Simulation summary

formula	case	method	remark	result
amorphous Al2O3 with 7.2 OH per nm²	reaction Mo(CO)6 → Mo(CO)5* + CO at a full inhibitor layer of benzenethiol (bound by PhSH + OH* → C6H5S* + H2O; 2.7 per nm²), less one molecule per cell,, 1.11 nm² cell, gas at 10 Pa	transition-state theory on optB88-vdW//r2SCAN+rVV10	not checked against measurements; one patch of a glass that a learned potential made; the slab has a lower form; with estimated vibrations	log10 of the net rate per site in s⁻¹, ignoring competing reactions (150 °C) -9.4; log10 of the net rate per site in s⁻¹, ignoring competing reactions (250 °C) -7.8; log10 of the net rate per site in s⁻¹, ignoring competing reactions (350 °C) -6.6
hydroxylated monoclinic ZrO2(-111), with 4.5 bridging OH per nm²	reaction O-H* + Hf(NMe2)4 → O-Hf(NMe2)3* + HNMe2 (Hf(NMe2)4 = tetrakis(dimethylamido)hafnium) at a full inhibitor layer of trimethoxy(propyl)silane (bound by Si(nPr)(OMe)3 + H* → SiC5H13O2* + CH4O; 2.3 per nm²), less one molecule per cell,, 1.33 nm² cell, gas at 10 Pa	transition-state theory on HSE06-D3(BJ)//r2SCAN+rVV10	not checked against measurements; with estimated vibrations	log10 of the net rate per site in s⁻¹, ignoring competing reactions (150 °C) 4.1; log10 of the net rate per site in s⁻¹, ignoring competing reactions (250 °C) 4.1; log10 of the net rate per site in s⁻¹, ignoring competing reactions (350 °C) 4.0
amorphous HfO2 with 6.7 OH per nm²	reaction Hf(NEtMe)4 → HfC12H32N4(H)* (in which the surface's O-H bond parts, with what it took from the surface in brackets; Hf(NEtMe)4 = tetrakis(ethylmethylamido)hafnium) at a full inhibitor layer of butanethiol (bound by BuSH + OH* → C4H9S* + H2O; 3.3 per nm²), less one molecule per cell,, 1.19 nm² cell, gas at 10 Pa	transition-state theory on HSE06-D3(BJ)//r2SCAN+rVV10	not checked against measurements; from a constrained structure, not a true saddle; one patch of a glass that a learned potential made; the product can fall back, so it assumes a further step that takes 1 s; with estimated vibrations	log10 of the net rate per site in s⁻¹, ignoring competing reactions (150 °C) -0.3; log10 of the net rate per site in s⁻¹, ignoring competing reactions (250 °C) -4.2; log10 of the net rate per site in s⁻¹, ignoring competing reactions (350 °C) -6.7
a-SiO2 with a surface OH coverage of 4.1 per nm²	reaction O-H* + Hf(NO3)4 → O-Hf(NO3)3* + HNO3, 10 Pa gas pressure, 1.45 nm² cell	transition-state theory on ωB97M-V//r2SCAN+rVV10	r2SCAN+rVV10 missed its lab check on sticking probabilities; one patch of a glass that a learned potential made; the slab has a lower form	log10 of the net rate per site in s⁻¹, ignoring competing reactions (150 °C) 1.8; log10 of the net rate per site in s⁻¹, ignoring competing reactions (250 °C) 2.0; log10 of the net rate per site in s⁻¹, ignoring competing reactions (350 °C) 1.3; log10 of the net rate per site in s⁻¹, ignoring competing reactions (450 °C) 0.9
bare W(110) surface	reaction MoOF4 → MoF4* + O* at a full inhibitor layer of acetic acid (bound by AcOH → C2H3O2* + ½ H2; 7.4 per nm²), 10 Pa gas pressure, 1.48 nm² cell	transition-state theory on rev-vdW-DF2//r2SCAN+rVV10	not checked against measurements; each molecule is taken to wait as the bound ion; from a constrained structure, not a true saddle; the adsorbed precursor is ionized, so this holds only at about one per cell; the inhibitors move aside, over an unknown barrier; the product can fall back, so it assumes a further step that takes 1 s; with estimated vibrations	log10 of the net rate per site in s⁻¹, ignoring competing reactions (250 °C) -17.8; log10 of the net rate per site in s⁻¹, ignoring competing reactions (400 °C) -14.2; log10 of the net rate per site in s⁻¹, ignoring competing reactions (550 °C) -11.9
bare Mo(110) surface	reaction InCp → C5H4In* + H* (by C-H scission; InCp = (cyclopentadienyl)indium), 10 Pa gas pressure, 1.12 nm² cell	transition-state theory on rev-vdW-DF2//r2SCAN+rVV10	this method missed its lab check on sticking probabilities; a higher saddle may lie on the way; the adsorbed molecule has a nearly broken bond; with estimated vibrations	log10 of the net rate per site in s⁻¹, ignoring competing reactions (150 °C) 4.3; log10 of the net rate per site in s⁻¹, ignoring competing reactions (250 °C) 4.2; log10 of the net rate per site in s⁻¹, ignoring competing reactions (350 °C) 4.2; log10 of the net rate per site in s⁻¹, ignoring competing reactions (450 °C) 4.2
bare Ru(0001) surface	reaction Ru(PhEt)(Et-chd) → Ru(PhEt)* + Et-chd* (Ru(PhEt)(Et-chd) = (1-ethyl-1,4-cyclohexadiene)(ethylbenzene)ruthenium) at a full inhibitor layer of bis(dimethylamino)dimethylsilane (bound by SiMe2(NMe2)2 → SiC6H17N2* + ½ H2; 1.9 per nm²), 10 Pa gas pressure, 1.57 nm² cell	transition-state theory on r2SCAN+rVV10	not checked against measurements; a by-product's leaving isn't counted; a higher saddle may lie on the way; a spectator ligand has slipped on or left its metal; from a constrained structure, not a true saddle; the inhibitors move aside, over an unknown barrier; with estimated vibrations	log10 of the net rate per site in s⁻¹, ignoring competing reactions (150 °C) -31.5; log10 of the net rate per site in s⁻¹, ignoring competing reactions (250 °C) -25.6; log10 of the net rate per site in s⁻¹, ignoring competing reactions (350 °C) -21.5
Cu2O(100) with 5.6 bridging OH per nm² (a model of copper's native oxide)	reaction O-H* + MoOF4 → O-MoF4(OH)*, 1.43 nm² cell, gas at 10 Pa	transition-state theory on HSE06-D3(BJ)//r2SCAN+rVV10	r2SCAN+rVV10 missed its lab check on sticking probabilities; an electron probably moves on adsorption; its electronic state is in doubt; the product can fall back, so it assumes a further step that takes 1 s; with estimated vibrations	log10 of the net rate per site in s⁻¹, ignoring competing reactions (150 °C) -3.6; log10 of the net rate per site in s⁻¹, ignoring competing reactions (250 °C) -3.0; log10 of the net rate per site in s⁻¹, ignoring competing reactions (350 °C) -4.1; log10 of the net rate per site in s⁻¹, ignoring competing reactions (450 °C) -5.3